Computed values

Crystal & Symmetry & System & measured & Functional & Formation energy from the elements [eV per atom] \\
\hline
Re6OsIr & P-6m2 & - & - & r2SCAN & -0.15 \\
RuO4 & C2/c & - & formation enthalpy -240 kJ/mol (monoclinic, 298 K) & optB86b-vdW & -0.76 \\
MgNi3O7 & R-3 & - & - & r2SCAN & -1.26 \\
Li4Al3Ti3Nb5O25 & Cm & spin-paired calculation & - & r2SCAN & -2.92 \\
Co7Si6O12Cl14 & P3 & - & - & r²SCAN+U+rVV10 & -1.97 \\
KVO3 & C2/c & - & KVO3 (orthorhombic, Pbcm): formation enthalpy -1170 kJ/mol & r²SCAN+rVV10 & -2.53 \\
monoclinic AgAsS2 & - & - & - & r²SCAN+rVV10 & -0.16 \\
TiTc3 & Fm-3m & - & - & r2SCAN & -0.26 \\
MnNb3S6 & P6322 & - & - & r2SCAN & -1.32 \\
NaPb2LaSe4 & Imma & - & - & r2SCAN & -1.34 \\
LaAlTeO6 & P-6c2 & - & - & HSE06 & -2.45 \\
Ga4O3(AsO4)2 & P1 & - & - & r²SCAN+D4 & -1.75 \\
V6CoAl & Pm-3 & - & - & r2SCAN & -0.16 \\
YScH2O2 & I-42d & - & - & r2SCAN & -2.42 \\
Sc2TcCu & Pmma & - & - & r2SCAN & -0.21 \\
LiNO3 & R-3c & - & formation enthalpy -483.1 kJ/mol (298 K) & r2SCAN & -1.03 \\